Calculated properties

DFT-PBEsol gives ilmenite-type GeO3Zn (ε_biax = +2.4% in the (0001) plane, all other strains zero) a softest optical mode frequency at q = 0 (negative if unstable) of 109.2 1/cm, a mean electronic dielectric constant ε∞ of 4.680, a long-wavelength index of refraction (isotropic average) of 2.163 and an optical anisotropy Δn (ne − no) of -0.066.
HISS predicts that CoMnSnTi (space group F-43m) (ε_biax = +3% in the (001) plane, all other strains zero) has a softest optical mode frequency at q = 0 (negative if unstable) of 210.0 1/cm.
AM05 predicts that OSc3Sn (space group Pm-3m) has a softest optical mode frequency at q = 0 (negative if unstable) of 153.6 1/cm.
PET-OMAD-S (machine-learned potential) predicts that C5Ti4Zr (space group I4/m) has a softest optical mode frequency at q = 0 (negative if unstable) of 243.7 1/cm.
PET-OMAD-S (machine-learned potential) gives O8Si2TaY (space group I-4) a softest optical mode frequency at q = 0 (negative if unstable) of 166.4 1/cm, an orientation-averaged phonon thermal conductivity at 300 K of 8.911 W m-1 K-1, a κL perpendicular to c at 300 K of 10.46 W m-1 K-1, a lattice contribution to the c-axis thermal conductivity at 300 K of 5.809 W m-1 K-1 and a Tr(κL)/3 at 300 K with zero isotopic mass variance of 8.921 W m-1 K-1.
DFT-r2SCAN predicts that CLa2N2O2 (space group P-3m1) has a softest optical mode frequency at q = 0 (negative if unstable) of 89.17 1/cm, a mean electronic dielectric constant ε∞ of 3.958, a long-wavelength index of refraction (isotropic average) of 1.990 and an optical anisotropy Δn (ne − no) of 0.282.
HISS predicts that 4H-Ag (space group P63/mmc) (+1.2% uniaxial strain along [11-20]) has a softest optical mode frequency at q = 0 (negative if unstable) of 43.46 1/cm.
r2SCAN+D3(BJ) gives AuS2Sb (space group Pm) a softest optical mode frequency at q = 0 (negative if unstable) of 59.81 1/cm.
EAM (force field) predicts that Fe7Al2 (space group P-3m1) (+2.4% biaxial strain in the (0001) plane) has a softest optical mode frequency at q = 0 (negative if unstable) of 113.0 1/cm.
PET-MAD-S 1.6 (machine-learned potential) gives LaLuPt2 (space group Amm2) a softest optical mode frequency at q = 0 (negative if unstable) of 60.11 1/cm.
DFT-r2SCAN predicts that Mo2NTa (space group Cmmm) has a softest optical mode frequency at q = 0 (negative if unstable) of 98.19 1/cm.
DFT-PBEsol predicts that CrV4 (space group R-3m) ([11-20]–[0001] shear strain: +1.5%) has a softest optical mode frequency at q = 0 (negative if unstable) of 217.6 1/cm.
DFT-r2SCAN predicts that Zn3CdIn2P2N8 (space group P1) has a softest optical mode frequency at q = 0 (negative if unstable) of 98.60 1/cm.
PET-MAD-S 1.6 (machine-learned potential) predicts that InGaB2P4 (space group Amm2) has a softest optical mode frequency at q = 0 (negative if unstable) of 76.23 1/cm.
DFT-r2SCAN predicts that MgCd2S3 (space group P-3m1) (-0.5% biaxial strain in the (0001) plane) has a softest optical mode frequency at q = 0 (negative if unstable) of 78.73 1/cm, an orientation-averaged phonon thermal conductivity at 300 K of 2.399 W m-1 K-1, a κL perpendicular to c at 300 K of 2.492 W m-1 K-1, a lattice contribution to the c-axis thermal conductivity at 300 K of 2.213 W m-1 K-1 and a Tr(κL)/3 at 300 K with zero isotopic mass variance of 2.411 W m-1 K-1.
DFT-PBEsol predicts that D022 Ni3W (under 5 GPa pressure) has a softest optical mode frequency at q = 0 (negative if unstable) of 189.6 1/cm.